Calculated properties

Calculations on Ge3Sn (No. 11) with PBEsol yield a density of states within about 0.2 eV of the Fermi level of 0.141 states/eV per atom.
With r2SCAN, we obtain for the pyrite-type PdSe2 (001) surface (9.4 Å thin film) a density of states within about 0.2 eV of the Fermi level of 0.390 states/eV per atom.
Calculations on the TiMoN2 (10-10) surface (No. 164) (9.8 Å thin film) with revPBE yield a density of states within about 0.2 eV of the Fermi level of 0.469 states/eV per atom.
Calculations on antifluorite Mg2Sn (Fm-3m) with WC (remark: doubtful) yield a density of states within about 0.2 eV of the Fermi level of 0.068 states/eV per atom.
With r2SCAN, we obtain for HfZr2N3 (No. 139) a density of states within about 0.2 eV of the Fermi level of 0.307 states/eV per atom.
With PBEsol, we obtain for the FeCu (110) surface (No. 123) (8.7 Å thin film) a density of states within about 0.2 eV of the Fermi level of 0.928 states/eV per atom, a spin polarisation near the Fermi level of -62.44 % and a largest spin moment on one atom of 2.883 μB.
Calculations on the HfTi4N5 (001) surface (No. 71) (15.1 Å thin film) with PBE yield a density of states within about 0.2 eV of the Fermi level of 0.457 states/eV per atom.
With revPBE, we obtain for the PtNiGeSi (010) surface (No. 26) (18.0 Å thin film) a density of states within about 0.2 eV of the Fermi level of 0.408 states/eV per atom.
With r2SCAN, we obtain for the Hf2CN (110) surface (No. 123) (9.2 Å thin film) a density of states within about 0.2 eV of the Fermi level of 0.174 states/eV per atom.
Calculations on a (001) film of FeSb2 (about 8 Å thick, with Ni for the outermost Fe) with rVV10 yield a density of states within about 0.2 eV of the Fermi level of 0.878 states/eV per atom, a spin polarisation near the Fermi level of -30.09 % and a largest spin moment on one atom of 1.388 μB.
Calculations on the (110) surface of Pt2Mo-type VNi2 (Immm) (8.1 Å film) with LDA yield a density of states within about 0.2 eV of the Fermi level of 1.209 states/eV per atom.
With vdW-DF-C09, we obtain for a freestanding sheet of TaMo3Se8 (No. 8) (number of layers: 2) a density of states within about 0.2 eV of the Fermi level of 0.382 states/eV per atom.
With PBE, we obtain for a (100) thin film of MgZn (film thickness ca. 8 Å, Miller–Bravais indices {11-20} in the hexagonal parent, In substitution at the outermost Mg positions) a density of states within about 0.2 eV of the Fermi level of 0.341 states/eV per atom.
Calculations on the (100) surface of ZrPtSi2 (Pmn21) (6.1 Å film) with PBE yield a density of states within about 0.2 eV of the Fermi level of 0.507 states/eV per atom.
With PBE, we obtain for the Ni2GeSi (110) surface (No. 25) (9.0 Å thin film) a density of states within about 0.2 eV of the Fermi level of 0.271 states/eV per atom.
With PBEsol, we obtain for the (101) surface of θ-Al2Cu (I4/mcm) (3.7 Å film) a density of states within about 0.2 eV of the Fermi level of 0.520 states/eV per atom.